Compound & Space group & System & Theory & Remark & Result & experimental value \\
\hline
spinel CdS4Y2 & #227 & P = 1 GPa & r2SCAN & - & cell length a 11.20 angstrom; density 3.961 g/cm^3; average distance from each atom to its closest neighbor 2.602 angstrom; min. Y–1NN distance 2.727 angstrom; longest Y–X distance (X = first-shell neighbor) 2.727 angstrom; volume change -1.406 % & CdS4Y2 (spinel, Fd-3m) at ambient pressure: a = 11.216 Å, density = 3.94 g/cm³ (calculated from X-ray cell) \\
AsCo8Sb3 & #99 & NM calculation & PBEsol & doubtful & cell length a 3.682 angstrom; unit cell dimension c 11.74 angstrom; density 9.512 g/cm^3; average distance from each atom to its closest neighbor 2.436 angstrom & - \\
O9SnSr3Zr2 & #123 & - & r2SCAN & - & cell length a 4.131 angstrom; unit cell dimension c 12.33 angstrom; density 5.588 g/cm^3; average distance from each atom to its closest neighbor 2.221 angstrom & - \\
rhodochrosite (MnCO3) & R-3c & -1% uniaxial strain along [11-20] & PBEsol & - & cell length a 4.746 angstrom; unit cell dimension c 15.46 angstrom; density 3.823 g/cm^3; average distance from each atom to its closest neighbor 1.465 angstrom; min. Mn–1NN distance 2.153 angstrom; longest Mn–X distance (X = first-shell neighbor) 2.169 angstrom & unstrained MnCO3 (hexagonal, R-3c): density = 3.7 g/cm³ (298 K); unstrained MnCO3 (rhodochrosite, R-3c): a = 4.768, c = 15.635 Å (single crystal, X-ray diffraction) \\
ZrTiSiGe & Pm & - & PBEsol & - & cell length a 5.192 angstrom; lattice parameter b 3.744 angstrom; unit cell dimension c 6.801 angstrom; density 6.025 g/cm^3; average distance from each atom to its closest neighbor 2.574 angstrom; angle β between the conventional lattice vectors a and c 90.92 ° & - \\
CaCdMg2Se4 & #8 & (001) plane strained biaxially by +1% & r2SCAN & - & cell length a 16.18 angstrom; lattice parameter b 4.397 angstrom; unit cell dimension c 7.460 angstrom; density 3.669 g/cm^3; average distance from each atom to its closest neighbor 2.618 angstrom; min. Mg–1NN distance 2.560 angstrom & - \\
RuS8Ta4 & #164 & (0001) plane strained biaxially by -1.5% & PBE+D3(BJ) & - & cell length a 3.274 angstrom; unit cell dimension c 23.69 angstrom; density 8.164 g/cm^3; average distance from each atom to its closest neighbor 2.438 angstrom; min. Ru–1NN distance 2.374 angstrom; longest Ru–X distance (X = first-shell neighbor) 2.374 angstrom & - \\
NaPd3 & I4/mmm & +3% biaxial strain in the (001) plane & PBEsol & - & cell length a 4.059 angstrom; unit cell dimension c 7.582 angstrom; density 9.101 g/cm^3; average distance from each atom to its closest neighbor 2.777 angstrom; min. Pd–1NN distance 2.777 angstrom; longest Pd–X distance (X = first-shell neighbor) 2.870 angstrom & - \\
Bi2FeAlO6 & R3 & +0.75% uniaxial strain along [0001] & PBEsol & not the ground state & cell length a 5.468 angstrom; unit cell dimension c 13.66 angstrom; density 8.406 g/cm^3; average distance from each atom to its closest neighbor 1.995 angstrom; min. O–1NN distance 1.884 angstrom; longest O–X distance (X = first-shell neighbor) 1.978 angstrom & - \\
Cu4Mn2Sc3Si6 & #71 & - & PBE & - & cell length a 3.754 angstrom; lattice parameter b 9.568 angstrom; unit cell dimension c 12.38 angstrom & - \\
MoO6Te & #123 & P = 3 GPa & PBEsol & - & cell length a 3.777 angstrom; unit cell dimension c 7.548 angstrom; density 4.927 g/cm^3; average distance from each atom to its closest neighbor 1.882 angstrom; min. Mo–1NN distance 1.871 angstrom; longest Mo–X distance (X = first-shell neighbor) 1.889 angstrom & - \\
Ga2SSe & - & sheet & PBE & - & cell length a 3.734 angstrom; average distance from each atom to its closest neighbor 2.438 angstrom; thickness excluding van der Waals radii 4.748 angstrom & - \\
CCl4OSc4 & - & sheet & PBEsol & - & cell length a 3.355 angstrom; lattice parameter b 5.815 angstrom; average distance from each atom to its closest neighbor 2.374 angstrom; thickness excluding van der Waals radii 5.730 angstrom & - \\
AlGaHfMoO8 & Cm & +2.4% biaxial strain in the (010) plane & r2SCAN & - & cell length a 12.77 angstrom; lattice parameter b 3.749 angstrom; unit cell dimension c 6.648 angstrom; density 5.462 g/cm^3; average distance from each atom to its closest neighbor 1.858 angstrom; min. Mo–1NN distance 1.764 angstrom & - \\
MnFeNi6 & P4/mmm & -0.8% uniaxial strain along [001] & PBE & - & cell length a 3.569 angstrom; unit cell dimension c 7.059 angstrom; density 8.550 g/cm^3; average distance from each atom to its closest neighbor 2.497 angstrom; min. Ni–1NN distance 2.488 angstrom; longest Ni–X distance (X = first-shell neighbor) 2.531 angstrom & - \\
Cs2S2Zn & #72 & (001) plane strained biaxially by +4.5% & LDA & - & cell length a 7.308 angstrom; lattice parameter b 14.12 angstrom; unit cell dimension c 6.115 angstrom; density 4.160 g/cm^3; average distance from each atom to its closest neighbor 2.750 angstrom; min. Cs–1NN distance 3.351 angstrom & - \\
SnSi3Ge4 & Cm & +0.75% biaxial strain in the (100) plane & r2SCAN & - & cell length a 14.97 angstrom; lattice parameter b 4.030 angstrom; unit cell dimension c 7.004 angstrom; density 4.386 g/cm^3; average distance from each atom to its closest neighbor 2.439 angstrom; min. Ge–1NN distance 2.410 angstrom & - \\
Al2BGaN4 & #25 & - & PBEsol & - & cell length a 2.952 angstrom; lattice parameter b 2.958 angstrom; unit cell dimension c 8.635 angstrom; density 4.196 g/cm^3; average distance from each atom to its closest neighbor 1.804 angstrom & - \\
C2HfSiTa2 & #156 & - & PBE & - & cell length a 3.235 angstrom; unit cell dimension c 9.066 angstrom; density 11.97 g/cm^3; average distance from each atom to its closest neighbor 2.302 angstrom; min. Si–1NN distance 2.729 angstrom; longest Si–X distance (X = first-shell neighbor) 2.847 angstrom & - \\
GaIn3SSe3 & #156 & (0001) plane strained biaxially by -1% & PBE+D3(BJ) & - & cell length a 3.888 angstrom; unit cell dimension c 16.41 angstrom; density 5.280 g/cm^3; average distance from each atom to its closest neighbor 2.577 angstrom; min. In–1NN distance 2.536 angstrom; longest In–X distance (X = first-shell neighbor) 2.783 angstrom & - \\
BiNbO6Pb2 & #25 & P = 2 GPa & r²SCAN+rVV10 & - & cell length a 3.926 angstrom; lattice parameter b 7.888 angstrom; unit cell dimension c 5.181 angstrom; density 8.407 g/cm^3; average distance from each atom to its closest neighbor 2.075 angstrom; min. Pb–1NN distance 2.315 angstrom & - \\
Ba2NdO6Sb & #148 & under uniaxial strain of -3.6% in the [0001] direction & PBEsol & doubtful: the cell may not be fully relaxed & cell length a 6.123 angstrom; density 6.898 g/cm^3; average distance from each atom to its closest neighbor 2.189 angstrom; min. Ba–1NN distance 2.795 angstrom; longest Ba–X distance (X = first-shell neighbor) 3.337 angstrom; average transverse strain 1.136 % & - \\
O4PTa & #65 & under uniaxial strain of +2% in the [010] direction & PBEsol & - & cell length a 6.479 angstrom; lattice parameter b 6.685 angstrom; unit cell dimension c 2.654 angstrom; density 7.971 g/cm^3; average distance from each atom to its closest neighbor 1.778 angstrom; min. O–1NN distance 1.689 angstrom & - \\
IrPd3 & #187 & - & LDA & - & cell length a 2.709 angstrom; unit cell dimension c 17.80 angstrom; density 15.02 g/cm^3; average distance from each atom to its closest neighbor 2.701 angstrom; min. Pd–1NN distance 2.693 angstrom; longest Pd–X distance (X = first-shell neighbor) 2.739 angstrom & - \\